Computed values

Ba2Y2Bi2S (I4/mmm) was studied in r2SCAN+rVV10, where its mean imaginary part of the interband dielectric function from 800 to 2500 nm equals 11. MgPd2Al2 (No. 127) was studied in DFT-r2SCAN, where its mean Mg Bader volume equals 6.4 Å3, its mean Pd Bader volume equals 27.2 Å3 and its mean Al Bader volume equals 8.6 Å3. Within DFT-r2SCAN, TlAsF4 (No. 5) is found to have a nearest-neighbour As–F distance of 1.76 Å and a nearest-neighbour Tl–F distance of 2.77 Å. Rb2NaUTe4 (No. 10) was studied in r2SCAN+rVV10, where its electron effective mass m_n* (density of states) equals 6.9 m₀, its effective density of states for electrons at T = 300 K equals 4.6e+20 cm^-3, its ΔE to next CB (same spin) equals 0.05 eV, its m_h* equals 2.3 m₀, its DOS effective mass m*_DOS (holes) equals 3.3 m₀ and its effective valence band density of states (300 K) equals 1.5e+20 cm^-3.